DFT results

compound	symmetry	case	functional	strain energy [meV per atom]	σ_uniaxial (tensile > 0) [GPa]
MnCoPd2 intermetallic	No. 47	+1% axial strain in the [001] direction	MACE-MPA-0 (machine-learned potential)	0.707	1.547